Simulation summary

We ran rev-vdW-DF2 on the band of the O-H stretch of hydrogen-bonded OH bonded to Si (one mode per cell) at the reacting site after the step O-HfI3* + H2S → O-HfI2(SH)* + HI (earlier: HfI4 binds at O-H and loses I as HI) on α-cristobalite SiO₂(101) surface with 4.9 single silanol groups per nm² (simulation cell of 1.6 nm²) (remark: not checked against measurements; the product may have lower forms) and found that its infrared band strength per cell for out-of-plane polarisation is 220 km/mol.